First-principles data

Compound & Space group & Method & Result \\
\hline
LiBeVO4 & R3 & DFT-r2SCAN & mass density 2.84 g/cm³; decomposition energy (negative if stable) -12 meV/atom; E_coh per atom 5.73 eV atom⁻¹ \\
GeSb2O6 & P312 & r²SCAN+rVV10 & mass density 6.21 g/cm³; decomposition energy (negative if stable) 100 meV/atom; E_coh per atom 4.55 eV atom⁻¹ \\
Mg7Cd(TeO4)(SO4)7 & P1 & r²SCAN0 & mass density 3.47 g/cm³ \\
Al2GeTe2 & P3m1 & r²SCAN+rVV10 & mass density 4.32 g/cm³; decomposition energy (negative if stable) 1 meV/atom; E_coh per atom 3.69 eV atom⁻¹ \\